First-principles data

| Compound | Space group | Case | lab value | Theory | Remark | Result |
|---|---|---|---|---|---|---|
| CrB-type CaSi | Cmcm | - | - | PBE | - | min. optical phonon freq. at Γ (imag. as negative) 142.8 cm^-1 |
| Al2AsP | P3m1, #156 | +1.5% biaxial strain in the (10-10) plane | - | SevenNet-0 (machine-learned potential) | - | min. optical phonon freq. at Γ (imag. as negative) 100.9 cm^-1 |
| MnTiO3 | Imma | - | - | rigid-ion Morse (force field) | not the ground state | min. optical phonon freq. at Γ (imag. as negative) -58.31 cm^-1 |
| PtNi2 | I4/mmm, #139 | on the lattice of FeNi2 | - | PBEsol | - | min. optical phonon freq. at Γ (imag. as negative) 168.0 cm^-1 |
| KVO2S | P4mm, #99 | - | - | PET-OMat-S (machine-learned potential) | - | min. optical phonon freq. at Γ (imag. as negative) -233.9 cm^-1 |
| LiLaHfTiO6 | F-43m | - | - | MACE-MPA-0 (machine-learned potential) | - | min. optical phonon freq. at Γ (imag. as negative) -225.2 cm^-1 |
| CdGeAs4C2 | P-6m2, #187 | - | - | MACE-MPA-0 (machine-learned potential) | - | min. optical phonon freq. at Γ (imag. as negative) -134.5 cm^-1 |
| Co3Ni3P2As4 | Cm, #8 | - | - | MACE-MPA-0 (machine-learned potential) | - | min. optical phonon freq. at Γ (imag. as negative) 78.17 cm^-1 |
| Al3As2Sb | I-4m2, #119 | - | - | PET-OMAD-S (machine-learned potential) | - | min. optical phonon freq. at Γ (imag. as negative) 69.33 cm^-1 |
| hexagonal tantalum diboride | - | - | - | r2SCAN | - | min. optical phonon freq. at Γ (imag. as negative) 407.2 cm^-1 |
| PtS2 | P-3m1 | +0.8% uniaxial strain along [1-100] | - | LDA | - | min. optical phonon freq. at Γ (imag. as negative) 294.8 cm^-1 |
| wurtzite magnesium oxide | - | +1.5% biaxial strain in the (11-20) plane | - | MACE-MPA-0 (machine-learned potential) | - | min. optical phonon freq. at Γ (imag. as negative) 172.2 cm^-1 |
| ZrSSe | - | sheet | - | PW91 | - | min. optical phonon freq. at Γ (imag. as negative) 104.0 cm^-1 |
| Th2In | I4/mcm, #140 | - | - | PET-OMat-S (machine-learned potential) | - | min. optical phonon freq. at Γ (imag. as negative) 52.41 cm^-1 |
| Mg2SSe | R3m, #160 | - | - | r2SCAN | - | min. optical phonon freq. at Γ (imag. as negative) 45.94 cm^-1; average ε_∞ 4.010; orientationally averaged refractive index in the long-wavelength limit 2.002; birefringence n_∥ − n_⊥ relative to the optic axis 0.009 |
| InAlO3 | P63/mmc | - | - | PBEsol | - | min. optical phonon freq. at Γ (imag. as negative) 91.03 cm^-1 |
| Sr2HfRuO6 | I4/m | - | - | MACE-MPA-0 (machine-learned potential) | - | min. optical phonon freq. at Γ (imag. as negative) -36.25 cm^-1 |
| HgZnSe2 | P3m1, #156 | -1% uniaxial strain along [0001] | - | SevenNet-l3i5 (machine-learned potential) | - | min. optical phonon freq. at Γ (imag. as negative) 33.34 cm^-1 |
| Sc2CO | P3m1, #156 | on the lattice of Ga2CO | - | PBE | - | min. optical phonon freq. at Γ (imag. as negative) 138.0 cm^-1 |
| AuMnSb | F-43m | - | - | r2SCAN | not the ground state | min. optical phonon freq. at Γ (imag. as negative) 122.4 cm^-1 |
| tausonite (STO) | - | -1% uniaxial strain along [001] | unstrained SrTiO3 (Pm-3m): electronic permittivity 6.1 (from refractive index squared) | PBEsol | - | min. optical phonon freq. at Γ (imag. as negative) -95.80 cm^-1; average ε_∞ 6.368 |
| antimony trifluoride (SbF3) | Fm-3m, #225 | - | - | PBE | - | min. optical phonon freq. at Γ (imag. as negative) -207.4 cm^-1 |
| SnSSe | - | two-dimensional crystal | - | PET-OMAD-S (machine-learned potential) | - | min. optical phonon freq. at Γ (imag. as negative) 134.8 cm^-1 |
| BeGa2O4 | P21/m, #11 | +3.6% biaxial strain in the (001) plane | - | PET-OMat-S+D3(BJ) (machine-learned potential) | - | min. optical phonon freq. at Γ (imag. as negative) 78.29 cm^-1 |
| Ca2H2ClBr | P4mm, #99 | -1% biaxial strain in the (001) plane | - | PBE+D3(BJ) | - | min. optical phonon freq. at Γ (imag. as negative) 106.6 cm^-1; average ε_∞ 3.959 |
| SnGeSi3 | R3m, #160 | - | - | MACE-MPA-0 (machine-learned potential) | - | min. optical phonon freq. at Γ (imag. as negative) 47.57 cm^-1 |
| SC16 gallium arsenide | Pa-3, #205 | at 4 GPa | - | Tersoff (force field) | doubtful: the result may have an error that comes from the set-up or the analysis | min. optical phonon freq. at Γ (imag. as negative) 70.54 cm^-1 |
| zinc-blende copper(I) chloride | - | -0.75% biaxial strain in the (110) plane | - | PBE+D3(BJ) | - | min. optical phonon freq. at Γ (imag. as negative) 163.0 cm^-1 |
| MgZn2S2Se | P3m1, #156 | -3% biaxial strain in the (0001) plane | - | PBE | - | min. optical phonon freq. at Γ (imag. as negative) 52.82 cm^-1; average ε_∞ 5.621; orientationally averaged refractive index in the long-wavelength limit 2.371 |
| Al3PAsSb | Cm, #8 | +1.5% biaxial strain in the (001) plane | - | PBEsol | - | min. optical phonon freq. at Γ (imag. as negative) 76.07 cm^-1 |
| CsKCl2 | Cmcm, #63 | - | - | PET-OMat-S (machine-learned potential) | - | min. optical phonon freq. at Γ (imag. as negative) 10.43 cm^-1 |
| h-boron nitride | P63/mmc, #194 | +2% biaxial strain in the (0001) plane | - | rev-vdW-DF2 | - | min. optical phonon freq. at Γ (imag. as negative) 41.15 cm^-1 |